r²SCAN+U+rVV10 run on (-111) In2CrTiF8 surface (space group P-1, no. 2), F-terminated, with F and F beneath finished: energy of filled surface states above the top of the valence band = 0.30 eV, depth of empty surface states below the conduction band minimum = 0.67 eV, mean tensile surface stress (τ11 + τ22)/2 = 0.2 N/m
r²SCAN run on PrZnSbO (space group P4/nmm), (102) surface, ending in ZnO over Sb (remark: 4f levels left out) finished: energy of filled surface states above the top of the valence band = 0.31 eV, mean tensile surface stress (τ11 + τ22)/2 = 0.9 N/m
r²SCAN run on (010) ZnAlON surface (space group Pca2_1, no. 29), ZnO-terminated, with AlN beneath finished: energy of filled surface states above the top of the valence band = 0.11 eV, mean tensile surface stress (τ11 + τ22)/2 = -0.1 N/m
r²SCAN+U run on ZrVO4 (space group C2/m), (010) surface, ending in ZrVO4 over ZrVO4 finished: energy of filled surface states above the top of the valence band = 0.26 eV, mean tensile surface stress (τ11 + τ22)/2 = 1.9 N/m
r²SCAN run on (011) monazite-type strontium chromate surface, O-terminated, with O and Sr beneath finished: energy of filled surface states above the top of the valence band = 0.12 eV, mean tensile surface stress (τ11 + τ22)/2 = 0.9 N/m
r²SCAN run on (021) Ca2(C2O4)Cl2·2H2O surface (space group C2/m, no. 12), O2Cl-terminated, with C beneath finished: energy of filled surface states above the top of the valence band = 0.38 eV, mean tensile surface stress (τ11 + τ22)/2 = 0.4 N/m
r²SCAN+rVV10 run on (021) CsAgBr2 surface (space group Cmcm, no. 63), Br-terminated, with Ag beneath finished: energy of filled surface states above the top of the valence band = 0.18 eV, mean tensile surface stress (τ11 + τ22)/2 = -0.1 N/m
r²SCAN+U run on strontium nickelate (SrNiO3) (space group P6_3mc, no. 186), (21-30) surface plane, O-terminated, with O, Sr and O beneath finished: energy of filled surface states above the top of the valence band = 0.66 eV, depth of empty surface states below the conduction band minimum = 0.16 eV, mean tensile surface stress (τ11 + τ22)/2 = -0.4 N/m
r²SCAN+U run on (011) NiAu2F8 surface (space group P2_1/c, no. 14), F-terminated, with F, Au, F and F beneath finished: energy of filled surface states above the top of the valence band = 1.05 eV, mean tensile surface stress (τ11 + τ22)/2 = 0.1 N/m
r²SCAN run on (103) Ba3Sc2O6 surface (space group I4/mmm, no. 139), Ba-terminated, with 2 O beneath finished: energy of filled surface states above the top of the valence band = 0.26 eV, depth of empty surface states below the conduction band minimum = 0.28 eV, mean tensile surface stress (τ11 + τ22)/2 = 0.6 N/m
r²SCAN run on NaInGe2O6 (space group C2/c), (11-1) surface, ending in NaO over Ge finished: energy of filled surface states above the top of the valence band = 0.75 eV, mean tensile surface stress (τ11 + τ22)/2 = -0.2 N/m
r²SCAN run on KY2CuS4 (space group Cmcm), (001) surface, ending in half a plane of KCuS over S finished: energy of filled surface states above the top of the valence band = 0.48 eV, mean tensile surface stress (τ11 + τ22)/2 = 0.1 N/m
r²SCAN run on (11-3) CeHf7O16 surface (space group P-1, no. 2), terminated by 4 O, with 4 O and 3 O beneath finished: energy of filled surface states above the top of the valence band = 0.36 eV, mean tensile surface stress (τ11 + τ22)/2 = 3.5 N/m
r²SCAN run on (010) α-zinc metaphosphate surface (space group C2/c, no. 15), terminated by 2 O, with Zn beneath finished: energy of filled surface states above the top of the valence band = 0.83 eV, depth of empty surface states below the conduction band minimum = 0.26 eV, mean tensile surface stress (τ11 + τ22)/2 = 0.0 N/m
r²SCAN run on (110) CaSnF6 surface (space group Fm-3m, no. 225), terminated by 2 F, with CaSnF2 beneath finished: energy of filled surface states above the top of the valence band = 1.73 eV, mean tensile surface stress (τ11 + τ22)/2 = 0.1 N/m
r²SCAN+rVV10 run on (100) Ba3ScBi3 surface (space group P2_1/c, no. 14), BaBi-terminated, with Ba beneath finished: energy of filled surface states above the top of the valence band = 0.11 eV, mean tensile surface stress (τ11 + τ22)/2 = 0.5 N/m
r²SCAN+U run on (10-1) double perovskite Ca2NiWO6 surface, O-terminated, with O beneath finished: energy of filled surface states above the top of the valence band = 0.38 eV, depth of empty surface states below the conduction band minimum = 0.47 eV, mean tensile surface stress (τ11 + τ22)/2 = 0.1 N/m
r²SCAN+U run on CoSnTeO6 (space group P-31c), (10-12) surface, ending in 2 O over O finished: energy of filled surface states above the top of the valence band = 0.71 eV, depth of empty surface states below the conduction band minimum = 0.16 eV, mean tensile surface stress (τ11 + τ22)/2 = 1.6 N/m
r²SCAN run on (001) ordered CdSiAs0.5P1.5 surface (space group C2, no. 5), terminated by half a layer of As, with Cd beneath finished: energy of filled surface states above the top of the valence band = 0.14 eV, depth of empty surface states below the conduction band minimum = 0.27 eV, mean tensile surface stress (τ11 + τ22)/2 = 2.5 N/m
r²SCAN run on BaSO4 (space group Pnma), (210) surface, ending in O over O and BaSO2 finished: energy of filled surface states above the top of the valence band = 0.56 eV, depth of empty surface states below the conduction band minimum = 0.25 eV, mean tensile surface stress (τ11 + τ22)/2 = 1.0 N/m
r²SCAN run on (011) Ba(N3)Cl surface (space group P2_1/m, no. 11), terminated by 3 N, with Cl beneath finished: energy of filled surface states above the top of the valence band = 0.52 eV, mean tensile surface stress (τ11 + τ22)/2 = 0.5 N/m
r²SCAN+U run on ferric selenite (Fe2(SeO3)3) (space group P6_3/m, no. 176), (11-22) surface plane, terminated by O (out of SeO), with 2 O (out of 3 O), SeO, 2 Fe (out of Fe2SeO), SeO (out of Fe2SeO), O (out of 3 O), Se (out of SeO) and O beneath finished: energy of filled surface states above the top of the valence band = 0.27 eV, depth of empty surface states below the conduction band minimum = 0.32 eV, mean tensile surface stress (τ11 + τ22)/2 = 0.4 N/m
r²SCAN run on strontium hexafluorozirconate (SrZrF6) (space group Cmme, no. 67), (111) surface plane, F-terminated, with F and ZrF beneath finished: energy of filled surface states above the top of the valence band = 0.29 eV, mean tensile surface stress (τ11 + τ22)/2 = 1.2 N/m
r²SCAN run on AgMoO2(PO4) (space group P21/c), (010) surface, ending in Ag over O and AgO finished: energy of filled surface states above the top of the valence band = 0.17 eV, depth of empty surface states below the conduction band minimum = 0.40 eV, mean tensile surface stress (τ11 + τ22)/2 = 0.1 N/m
r²SCAN+rVV10 run on SrAs2O4 (space group C2), (40-1) surface, ending in As over O, O, O, As, Sr, O and As finished: energy of filled surface states above the top of the valence band = 0.15 eV, mean tensile surface stress (τ11 + τ22)/2 = 0.2 N/m
r²SCAN run on (10-11) BaSr2V2O8 surface (space group R-3m, no. 166), terminated by half a layer of Ba, with Sr beneath finished: energy of filled surface states above the top of the valence band = 0.26 eV, mean tensile surface stress (τ11 + τ22)/2 = 0.4 N/m
r²SCAN run on (112) tetragonal yttrium tantalate surface (space group I4_1/a, no. 88), O-terminated, with 2 O beneath finished: energy of filled surface states above the top of the valence band = 0.44 eV, mean tensile surface stress (τ11 + τ22)/2 = 1.3 N/m
r²SCAN run on anhydrite (calcium sulfate) (space group Cmcm, no. 63), (010) surface plane, terminated by 2 O, with CaS beneath finished: energy of filled surface states above the top of the valence band = 0.20 eV, depth of empty surface states below the conduction band minimum = 0.45 eV, mean tensile surface stress (τ11 + τ22)/2 = 1.3 N/m
r²SCAN run on (001) ordered In0.5Ga0.5N surface (space group I-42d, no. 122), terminated by half a layer of N, with InGa beneath finished: energy of filled surface states above the top of the valence band = 0.30 eV, depth of empty surface states below the conduction band minimum = 0.17 eV, mean tensile surface stress (τ11 + τ22)/2 = 2.3 N/m
r²SCAN run on SrZr4(AsO4)6 (space group R-3), (10-14) surface, ending in O over Zr2O2 finished: energy of filled surface states above the top of the valence band = 0.97 eV, depth of empty surface states below the conduction band minimum = 0.43 eV, mean tensile surface stress (τ11 + τ22)/2 = 0.3 N/m
r²SCAN+U run on yttrium chromite (YCrO3) (space group Pnma, no. 62), (100) surface plane, terminated by 2 O, with Y beneath finished: energy of filled surface states above the top of the valence band = 0.31 eV, depth of empty surface states below the conduction band minimum = 0.54 eV, mean tensile surface stress (τ11 + τ22)/2 = 0.5 N/m
r²SCAN+U+rVV10 run on K2Co(CO3)2·4H2O (space group P21/c), (10-1) surface, ending in 2 H over half a plane of O4H4, O and KC finished: energy of filled surface states above the top of the valence band = 0.23 eV, mean tensile surface stress (τ11 + τ22)/2 = 0.0 N/m